Simulation summary

We ran CCSD(T)//ωB97X-D3(BJ) on the gas-phase dissociative ionization e⁻ + BrF3 → BrF2⁺ + F + 2 e⁻ (remark: not checked against measurements) and found that its thermodynamic threshold (T = 0 K) is 12.81 eV. When the gas-phase ion-pair formation e⁻ + TeCl(OMe) → Te(OMe)⁺ + Cl⁻ + e⁻ is calculated with r2SCAN-D4//ωB97X-D3(BJ) (remark: not checked against measurements), the thermodynamic threshold (T = 0 K) is 7.43 eV. When the ionizing collision of an electron with a free RuHF₃ molecule producing RuF₃ + H⁺ + 2e is calculated with r2SCAN-D4//ωB97X-D3(BJ) (remark: not checked against measurements; a ground state's spin is unsure), the thermodynamic threshold (T = 0 K) is 15.90 eV. When the ionizing collision of an electron with a free Mo(O)H molecule producing MoO + H⁺ + 2e is calculated with r2SCAN-D4//ωB97X-D3(BJ) (remark: not checked against measurements), the thermodynamic threshold (T = 0 K) is 16.49 eV. We ran ωB97M-V//ωB97X-D3(BJ) on the gas-phase ion-pair formation e⁻ + TiF4(OH2) → TiF4⁻ + H2O⁺ + e⁻ (remark: not checked against measurements) and found that its thermodynamic threshold (T = 0 K) is 11.20 eV. When the ionizing collision of an electron with a free NiPr₂ molecule producing (CH₃)₂CHNC(CH₃)₂ + H⁺ + 2e (parent molecule: diisopropylaminyl radical) is calculated with PBE0-D3(BJ)//ωB97X-D3(BJ) (remark: not checked against measurements), the thermodynamic threshold (T = 0 K) is 14.90 eV. We ran B2GP-PLYP-D3(BJ)//ωB97X-D3(BJ) on the gas-phase ion-pair formation e⁻ + Rh(OMe)3 → Rh(OMe)2⁻ (rearranged) + OCH3⁺ (rearranged) + e⁻ (remark: not checked against measurements) and found that its thermodynamic threshold (T = 0 K) is 7.86 eV. When the gas-phase dissociative electron attachment e⁻ + LaCl2(OiPr) → LaCl(OiPr) + Cl⁻ is calculated with PBE0-D3(BJ)//ωB97X-D3(BJ) (remark: not checked against measurements), the thermodynamic threshold (T = 0 K) is 1.68 eV. When the gas-phase ion-pair formation e⁻ + GaBr3(PMe3) → GaBr2(PMe3)⁺ + Br⁻ + e⁻ is calculated with r2SCAN-D4//ωB97X-D3(BJ) (remark: not checked against measurements), the thermodynamic threshold (T = 0 K) is 6.47 eV. When the gas-phase dissociative ionization e⁻ + AuMe(PH3) → Au(PH3) + CH3⁺ + 2 e⁻ is calculated with CCSD(T)//ωB97X-D3(BJ) (remark: not checked against measurements), the thermodynamic threshold (T = 0 K) is 13.02 eV. When the reaction Ta(SiCl₃)Cl₄(g) + e⁻ → TaCl₄⁺(g) + SiCl₃(g) + 2e⁻ is calculated with PBE0-D3(BJ)//ωB97X-D3(BJ) (remark: not checked against measurements), the thermodynamic threshold (T = 0 K) is 9.07 eV. We ran r2SCAN-D4//ωB97X-D3(BJ) on the gas-phase dissociative electron attachment e⁻ + GaH2(SiMe3) → GaH(SiMe3) + H⁻ (remark: not checked against measurements) and found that its thermodynamic threshold (T = 0 K) is 2.52 eV. When the gas-phase ion-pair formation e⁻ + GaMe(O2CH) → Ga(O2CH)⁺ + CH3⁻ + e⁻ is calculated with ωB97M-V//ωB97X-D3(BJ) (remark: not checked against measurements), the thermodynamic threshold (T = 0 K) is 10.30 eV. We ran B2GP-PLYP-D3(BJ)//ωB97X-D3(BJ) on the gas-phase dissociative ionization e⁻ + InMe3(NH3) → InMe3 + NH3⁺ + 2 e⁻ (remark: not checked against measurements) and found that its thermodynamic threshold (T = 0 K) is 10.68 eV. We ran PBE0-D3(BJ)//ωB97X-D3(BJ) on the gas-phase dissociative ionization e⁻ + MoCpH2 → MoH2 + Cp⁺ + 2 e⁻ (remark: not checked against measurements) and found that its thermodynamic threshold (T = 0 K) is 11.60 eV. When the gas-phase dissociative electron attachment e⁻ + CHF2Cl → CF2Cl⁻ + H is calculated with ωB97M-V//ωB97X-D3(BJ) (remark: not checked against measurements), the thermodynamic threshold (T = 0 K) is 2.23 eV. We ran ωB97M-V//ωB97X-D3(BJ) on the gas-phase dissociative ionization e⁻ + TaHCl3 → TaHCl2⁺ + Cl + 2 e⁻ (remark: not checked against measurements) and found that its thermodynamic threshold (T = 0 K) is 12.43 eV. When the gas-phase dissociative ionization e⁻ + SiHClI2 → SiHClI + I⁺ + 2 e⁻ is calculated with ωB97M-V//ωB97X-D3(BJ) (remark: not checked against measurements), the thermodynamic threshold (T = 0 K) is 13.35 eV. We ran PBE0-D3(BJ)//ωB97X-D3(BJ) on the gas-phase dissociative electron attachment e⁻ + Ru(CO)(PMe3) → Ru(CO)⁻ + PMe3 (remark: not checked against measurements; a ground state's spin is unsure) and found that its thermodynamic threshold (T = 0 K) is 0.76 eV. We ran CCSD(T)//ωB97X-D3(BJ) on the gas-phase ion-pair formation e⁻ + nOctSH → CH2CH2CH2CH2CH2CH2SH⁻ (rearranged) + C2H5⁺ + e⁻ (parent molecule: 1-octanethiol) (remark: not checked against measurements) and found that its thermodynamic threshold (T = 0 K) is 9.24 eV. When the gas-phase dissociative electron attachment e⁻ + IrH → Ir⁻ + H is calculated with B2GP-PLYP-D3(BJ)//ωB97X-D3(BJ) (remark: not checked against measurements), the thermodynamic threshold (T = 0 K) is 1.45 eV. We ran PBE0-D3(BJ)//ωB97X-D3(BJ) on the gas-phase dissociative electron attachment e⁻ + GaMe(NiPr2) → Ga(NiPr2) + CH3⁻ (remark: not checked against measurements) and found that its thermodynamic threshold (T = 0 K) is 1.14 eV. When the gas-phase dissociative ionization e⁻ + GaMe(CF3) → Ga(CF3)⁺ + CH3 + 2 e⁻ is calculated with CCSD(T)//ωB97X-D3(BJ) (remark: not checked against measurements), the thermodynamic threshold (T = 0 K) is 9.89 eV. We ran PBE0-D3(BJ)//ωB97X-D3(BJ) on the ionizing collision of an electron with a free WSF₃ molecule producing WSF₂ + F⁺ + 2e (remark: not checked against measurements) and found that its thermodynamic threshold (T = 0 K) is 22.35 eV.